Simulation summary

gas-phase Ir-atom loss from the Ir(N2)⁺ cation to form N2⁺ by ωB97M-V//ωB97X-D3(BJ) (remark: not checked against measurements) -> dissociation energy at 0 K 8.74 eV
gas-phase reaction Os(CO)4 → Os(CO)3 + CO by PBE0-D3(BJ) -> Os-C distance to the leaving ligand in the reactant 1.934 Å, total Wiberg-Mayer bond order to the leaving ligand 0.93, relaxed force constant of the bond that breaks 283 N/m, Bader charge on the leaving ligand in the reactant -0.18 e, electronic dissociation energy to unrelaxed fragments 246 kJ/mol
reaction of adsorbed EtCp with adsorbed O to form cyclo[C(CHCH3)CHCHCHCH]* and OH* on the Ir(211) surface by optB88-vdW//rev-vdW-DF2 (remark: not checked against measurements) -> reaction energy (each species adsorbed separately) -0.19 eV
TiN(001)/m-HfO2(010)/TiN(001) stack, N atom (bonded to 4 Ti at 1.95 to 2.12 Å; 2.2 Å from the defect's centre; in the electrode's outer plane) at a Ti vacancy (in the electrode's outer plane) in a stack by PBEsol ΔSCF on r2SCAN geometries (remark: atoms' shifts narrowly missed their lab check; one small model of the interface; the stack has a lower, rebuilt form) -> core-level N 1s binding-energy shift (relative to the same atom without the defect) -0.66 eV, initial-state part of the N 1s shift (relative to the same atom without the defect) -0.61 eV, final-state (screening) part of the N 1s shift (relative to the same atom without the defect) -0.05 eV
H-covered 3C-SiC(001)-2×1, loss peak (mostly the Si-H stretch of SiH bonded to two C and Si) in the infrared difference spectrum (after less before, reacting groups only, field normal to the surface, 20 cm-1 line width) of the step CH3(g) + H* → CH4(g) (at a surface Si atom), 1.5 nm² cell by r2SCAN+rVV10 (remark: the product may have lower forms) -> harmonic wavenumber 2209 cm-1
the aqueous cleavage of the Si-Si bond of Si(OH)3-SiH3 (a cluster model of silicon) by HF, 3 further explicit waters, etchant at 1 mol/L, associative path by ωB97M-V/SMD//B3LYP-D4 (remark: this method missed its lab check) -> Gibbs energy barrier at 25 °C (largest rise from the reactants or any minimum reached first) 71.5 kJ/mol, log10 of the Eyring rate per bond in s⁻¹ (25 °C, 1 mol/L of etchant) 0.3, log10 of the second-order Eyring rate constant per bond in L mol⁻¹ s⁻¹ (25 °C, dilute limit) 0.3
amorphous InGaZnO_x (In/Ga/Zn molar ratio 1/1/2), In atom (bonded to 5 O; to 6 O without the defect; 2.45 Å from the defect) at an O vacancy holding two H (charge +2; as one H on metal and a hydroxyl; the missing O was bonded to 2 In and 2 Zn; nearest metals Zn at 1.8 Å, In at 2.1 Å, In at 2.4 Å, Zn at 3.0 Å and Ga at 3.4 Å) by DFT-r2SCAN (remark: not checked against measurements; a learned potential made the glass; without the cell's charged background, about 0.2 eV higher per unit of positive charge; with the core hole its sign may differ) -> initial-state In 1s binding-energy shift (relative to its element's mean in the defect-free film) 0.79 eV, initial-state In 1s binding-energy shift (relative to the same atom without the defect) 0.39 eV
scandium substituting for aluminum at the 180-degree domain wall on (10-10) in wurtzite AlN, the zigzag inversion boundary IDB*, at -2% biaxial strain across the polar axis, charge 0, one defect per 92 Å² of wall by LDA on r2SCAN+rVV10 geometries (remark: not checked against measurements) -> binding energy to the wall (positive if they attract) 0.017 eV, size of its energy difference between the two domains 0.000 eV